Calculated properties

We ran r²SCAN+rVV10 on scandium-doped HfO2, monoclinic P21/c polymorph, 6.25% cation-site substitution, 1.56% of O sites vacant as compensation (epitaxially strained to the (111) plane of the polar phase at +1% biaxial strain, in its own lowest-energy orientation, single Hf30Sc2O63 SQS) and found that its Born effective charge Z* of Sc (average) is 3.91 e, its Born effective charge Z* of Hf (average) is 5.13 e and its Born effective charge Z* of O (average) is -2.57 e.